Calculated properties

Within DFT (r2SCAN), CaSb2O4 (space group Pbcm) is found to have a calculated least direct gap of 3.41 eV.
Within DFT (r2SCAN), CaY₂Al₆ (space group I4₁/amd) is found to have a density of 3.43 g/cm³, an energy above competing phases of 11 meV/atom, a cohesive energy of 4.04 eV/atom and a states at Fermi level of 0.59 per eV per atom.